Task: estimate the r²SCAN+rVV10 result for P21/c Hf0.75Zr0.25O2 with 6.25% of the cations replaced by La, charge-balanced by O vacancies at 1.56% site concentration (stress-free, one quasi-random Hf23Zr7La2O63 cell).
Answer: effective coordination number of lanthanum 6.1, mean bond distance of La to its bonded neighbours 2.359 Å, effective coordination number of hafnium 6.7, mean bond distance of Hf to its bonded neighbours 2.129 Å, effective coordination number of zirconium 6.5 and mean bond distance of Zr to its bonded neighbours 2.137 Å